α-quartz SiO2, N(O) defect, charge 0, spin 1/2, about C1 symmetry, nucleus: O with 2 Si at 1.61 Å, 2.66 Å from the atom with the most spin by HSE06 → p contribution to the site's PAW-sphere spin magnetisation 0.021 electrons